DFT results

near-interface O vacancy in Si4O5N2/Si(001), 0.8 Å into the amorphous Si4O5N2 from interface 1, total charge 0, reaction: among the atoms of Si-Si + HF, a step that breaks F-H and forms Si-F and Si-H by RPBE (remark: one path at one site in one model; a more direct path may be much lower; an end point may not be fully relaxed; may include a change elsewhere in the stack; the climb out of an intermediate well exceeds this barrier; more than one step, with one saddle converged; not checked against measurements) → activation energy of the forward reaction 0.13 eV
underdense amorphous InGaZnO4 of density 4.75 g/cm³, In atom (neighbours O at 2.12, 2.16, 2.18 and 2.31 Å; nearest metal Ga at 3.01 Å; 2.99 Å from the defect) with the most spin in its sphere at an O vacancy holding one H (charge 0; as H on metal; the missing O was bonded to 3 In; nearest metals In at 2.3 Å, In at 2.3 Å, In at 3.0 Å, Zn at 3.2 Å and Ga at 3.2 Å) by HSE06 on r²SCAN geometries (remark: a learned potential made the glass; this form is never the stable one in HSE06) → l = 0 component of the spin population in the atom's PAW augmentation sphere 0.201 electrons, p component of the local spin magnetization in the PAW sphere 0.076 electrons, spin-up minus spin-down d occupation in the atom's PAW sphere 0.005 electrons
Si2CN4 (Aea2), W on Si's site by DD-RSH-CAM → photoluminescence linewidth at 300 K for recombination of a conduction-band electron with the defect in charge state +1 0.78 eV
amorphous In-Ga-Zn oxide (In:Ga:Zn = 10:1:1), O atom (bonded to 3 In; 3.91 Å from the defect) at an O vacancy holding one H (charge -1; as H on metal; the missing O was bonded to 3 In and 1 Ga; nearest metals In at 1.8 Å, Ga at 1.9 Å, In at 2.4 Å, In at 2.8 Å and In at 3.4 Å) by r2SCAN meta-GGA (remark: such values missed their lab check; a learned potential made the glass; it may ionize in a larger cell; metals trap two of the electrons, and in HSE06 such forms are almost never as stable as charge +1) → ¹⁷O NMR quadrupolar coupling parameter C_Q 5.31 MHz, asymmetry η_Q of the quadrupole coupling tensor 0.40
added argon atom in amorphous TiN, ensemble average over cells by r2SCAN meta-GGA (remark: not checked against measurements; leaves out a cell with no converged saddle; a learned potential made the glass) → zero-point correction to the activation energy of permeation (from Ar gas) 0.04 eV
Cl* on I-precovered, Ni/Si-terminated NiSi(111) (5.2 I/nm²), simulation cell of 1.16 nm² in the surface plane by optB88-vdW//rev-vdW-DF2 (remark: the same calculation in rev-vdW-DF2 missed its lab check on clean surfaces; the layer rearranges into a higher form than its reference, and a lower one may exist) → adsorption energy, with more negative values meaning stronger binding -3.01 eV, change in adsorption energy relative to the clean surface (positive = weaker binding) 0.81 eV
near-interface Ga vacancy, SiO2 on the polar faces of Al0.25Ga0.75N, site 5.8 Å inside Al0.25Ga0.75N from interface 1, where the metal face (0001) of Al0.25Ga0.75N meets SiO2, with 4 N nearest neighbours by HSE06 hybrid DFT (remark: one site in one model; a metastable level; the defect moves or rebonds away from this site; an unsure charge correction; a broken-symmetry spin state; this method missed its lab check) → thermodynamic charge transition level ε(+3/0) referenced to the Al0.25Ga0.75N valence band maximum 0.98 eV
aqueous-phase attack of the H2PO4⁻ ion that cleaves the Si–N bond of Si(NH2)(OH)2-NH2 (a cluster representing silicon nitride), 3 additional explicit water molecules, 1 M etchant, associative pathway, not the lowest path found by LC-ωPBE-D3(BJ)/SMD//B3LYP-D4 (remark: this method missed its lab check; ωB97M-V's Si-N barriers are far below those from measured etch rates) → Gibbs free energy barrier at 25 °C (largest rise from the reactants or any preceding minimum) 27.7 kJ/mol